DFT results

hexagonal Ir₆MnTi (P6̄m2) by PBEsol -> elastic stiffness coefficient c13 151.2 GPa, elastic stiffness coefficient c33 577.9 GPa, elastic stiffness coefficient c44 154.6 GPa, maximum atom-resolved spin moment 1.037 μB, Poisson's ratio (Hill) 0.242, polycrystalline longitudinal sound velocity 5.353 km/s
orthorhombic TeZr₂ (Cmcm), biaxially strained by +1.5% in the (010) plane by MACE-MPA-0 (machine-learned potential) -> average volume per atom 22.4 A^3/atom
monoclinic HfNb₂O₈Ti (P2/m) by MACE-MPA-0 (machine-learned potential) (remark: without LO-TO splitting) -> maximum zone-center phonon frequency (no LO-TO splitting) 666 1/cm
cubic Cl₆KV (F4̄3m), uniaxially strained by +2% along [111], zero transverse strain by HSE06 -> nearest-neighbor distance averaged over all atoms 2.404 angstrom, shortest K–neighbor distance in the first coordination shell 3.505 angstrom, longest K bond length in the first coordination shell 3.552 angstrom
tetragonal As₄BiGa₈P₂Sb (I4̄2m) by r²SCAN -> average volume per atom 23.8 A^3/atom
orthorhombic ordered AlP₀.₅As₀.₅ (Pmn2₁), +2.4% strain applied along the [010] axis by PBEsol -> computed energy band gap 1.33 eV
orthorhombic GeN₂Ti₄ (Cmcm), uniaxially strained by +3% along [100], zero transverse strain by PBEsol -> computed energy band gap 0.00 eV
hexagonal Br₃RbZr (P6₃/mmc) by SevenNet-0 (machine-learned potential) -> average volume per atom 33.9 A^3/atom
triclinic C₇H₉NO₂Se (P1) by HSE06+D3 -> average volume per atom 10.0 A^3/atom
tetragonal manganese disilicide (P4/mmm) by PET-OMat-S (machine-learned potential) -> G_Hill 80.81 GPa, Hill Young's modulus E_H 209.0 GPa, elastic stiffness coefficient c11 324.1 GPa, elastic stiffness coefficient c12 43.86 GPa, elastic stiffness coefficient c13 110.9 GPa, elastic stiffness coefficient c33 350.0 GPa
AgCuHgGeTe4 (I-4), +0.8% uniaxial strain along [110] by r²SCAN -> average volume per atom 30.5 A^3/atom
Mn4Co5 (I4/mmm) by r²SCAN -> density of states N(E) averaged over approximately E_F ± 0.2 eV 0.433 states/eV per atom, spin polarization near the Fermi level -22.64 %, maximum atom-resolved spin moment 3.504 μB
monoclinic AlAsIn₃N₃ (Pm), biaxially strained by -1.2% in the (100) plane by r²SCAN -> average volume per atom 16.6 A^3/atom
BaSrIrMg (R3m), -2.4% biaxial strain in the (0001) plane by OFR2 (remark: doubtful) -> average Fermi velocity 3.145 10⁵ m/s
trigonal CInNbSc (P3̄m1) by MACE-MPA-0 (machine-learned potential) -> average volume per atom 17.3 A^3/atom
orthorhombic lithium tetraselenophosphate (Pmn2₁) by r²SCAN -> harmonic average of the effective mass of holes over crystal directions 1.167 m0, G_Hill 11.32 GPa, Hill Young's modulus E_H 29.90 GPa, Poisson's ratio (Hill) 0.321, polycrystalline longitudinal sound velocity 3.609 km/s
trigonal Al₃Cu₂Ru (P3̄m1) by PBEsol -> bulk modulus B_0 159 GPa
tetragonal Mg₅Zr₄ (I4/mmm), biaxially strained by -2% in the (110) plane by r2SCAN+D3(BJ) -> density of states N(E) averaged over approximately E_F ± 0.2 eV 0.627 states/eV per atom, strain energy per atom 5.638 meV per atom, half-trace of the in-plane stress tensor (compression negative) -2.035 GPa
monoclinic As₆La₅Lu (C2/m) by MS-PBEl (remark: doubtful: it includes the strain energy of another functional's geometry) -> enthalpy of formation -1.58 eV/atom
InAl2C (P63/mmc) by optB88-vdW -> density of states N(E) averaged over approximately E_F ± 0.2 eV 0.136 states/eV per atom
triclinic AsCdGePSn (P1) by r2SCAN+rVV10 -> enthalpy of formation -0.06 eV/atom
rhombohedral Al₄InN₇Sc₂ (R3m), biaxially strained by -2% in the (0001) plane by GW (G₀W₀@HSE06) -> computed energy band gap 2.92 eV
cubic Li₂O₈Ti₃Zn (P2₁3), biaxially strained by -0.8% in the (001) plane by r2SCAN50 -> computed minimum direct energy gap 8.446 eV
C2MgN2Se2 (P21/c), at 3 GPa by rVV10 -> harmonic average of the effective mass of holes over crystal directions 0.768 m0